Calculated properties

When an O vacancy near the SiO2/Si0.75Ge0.25(001) interface, Si0.75Ge0.25 coherently strained to Si (0.9 Å into the Si0.75Ge0.25 from interface 1, total charge 0, reaction: among the atoms of Si-Si + NH3, a step that breaks N-H and forms Si-H) is calculated with r2SCAN+rVV10 (remark: one path at one site in one model; not checked against measurements), the energy of the initial state with respect to the neutral site plus free NH3 is -0.57 eV and the energy change from the isolated neutral site and gaseous NH3 to the final state is -0.95 eV.
We ran HISS on an O vacancy near the interface of HfO2/SiO2 on Si(001) (0.3 Å into the Si from interface 1, the upper (001) face of Si against SiO2, total charge 0, reaction: Si-Si + NH3 → Si-NH2 + H-Si) (remark: one path at one site in one model; the molecule starts bonded to another atom; not checked against measurements) and found that its energy of the initial state with respect to the neutral site plus free NH3 is -1.80 eV.